Computed values

According to RPBE, the (100) surface of SnP (I4mm) (9.5 Å film) has a WF of 4.77 eV.

At the DFT (PBEsol) level, the (001) surface of Co2P (Pnma) (9.8 Å film) shows a WF of 4.96 eV.

According to DFT (PBEsol), the (001) surface of B20 CoSi (P213) (11.1 Å film) has a WF of 4.61 eV. As measured, CoSi (P213) has a work function of 4.87 eV (polycrystal).

According to DFT (PBEsol), the (010) surface of Hf<sub>2</sub>TiC<sub>3</sub> (Cmmm) (6.8 Å thick) has a WF of 4.26 eV.

At the DFT (PBE) level, Br substituting for Te (site 1 of 2) in a sheet of WTe2 (4.17% Br) shows a WF of 4.31 eV.

According to WC, a 2D form of Ta<sub>2</sub>PdS<sub>6</sub> (C2/m) (number of layers: 1) has a WF of 5.66 eV.

At the DFT-LDA level, the (110) surface of NbNiSi (F-43m) (9.8 Å thick) shows a WF of 4.82 eV.

At the DFT (PBE) level, the (11-20) surface of HfAl (P-6m2) (9.2 Å thick) shows a WF of 3.23 eV.

According to DFT (PBEsol), the (100) surface of RhAuPb<sub>4</sub> (I422) (10.4 Å thick) has a WF of 3.88 eV.

At the RPBE level, the (100) surface of VO<sub>2</sub>(R) (9.1 Å thick) shows a WF of 5.53 eV. As measured, VO2 (P21/c) has a work function of 4.81 eV.

At the DFT-LDA level, the (110) surface of Co<sub>2</sub>NiSi<sub>6</sub> (Immm) (6.1 Å thick) shows a WF of 5.21 eV.

At the DFT (PBEsol) level, the (101) surface of β-Hg (12.5 Å thick) shows a WF of 4.54 eV. As measured, Hg (solid, R-3m) has a work function of 4.43 eV (polycrystal, 173 K).

At the DFT (PBE) level, a (001) film of Cu (about 11 Å thick, with Ir for the outermost Cu) shows a WF of 5.63 eV.

At the DFT (PBEsol) level, the (100) surface of Nb4CN2 (I-4m2) (4.4 Å film) shows a WF of 3.36 eV.

At the DFT-LDA level, the (11-20) surface of BeZrB (P-6m2) (5.1 Å film) shows a WF of 4.09 eV.

At the DFT (PBEsol) level, the (110) surface of Ni<sub>2</sub>Si (Fm-3m) (16.9 Å thick) shows a WF of 4.92 eV. Measurements on Ni2Si (Pnma) find a work function of 4.9 eV.